Simulation summary

an O vacancy in a stack of amorphous HfO2 and amorphous SiO2 between TiN(001) electrodes with 1.7 more O per nm², 9.1 Å from the electrode's outer plane at interface 1 (with the amorphous HfO2) and 3.2 Å from the boundary between the oxides, in the amorphous HfO2, at a site bonded to 4 Hf, 8.6×10¹³ per cm² by HSE06 hybrid DFT (remark: one site in one model) => charge state at the electrode Fermi level 0.00 e, Bader electron transfer from the defect to the electrode 0.04, shortest distance across the vacancy, Hf-Hf 3.06 Å